Calculated properties

ferroelectric LiNbO3 (R3c), potassium on the lithium site; HSE; minimum K–O interatomic distance in charge state +4 2.46 Å; displacement of K from the lattice site in charge state +4 0.58 Å; minimum K–O interatomic distance in charge state 0 2.31 Å; displacement of K from the lattice site in charge state 0 0.49 Å
tetragonal PbTiO3 (P4mm), interstitial K; r²SCAN; minimum K–O interatomic distance in charge state +1 2.41 Å
Aurivillius-phase SrBi2Ta2O9 (Cmc2_1), potassium interstitial defect; r²SCAN; minimum K–O interatomic distance in charge state +1 2.50 Å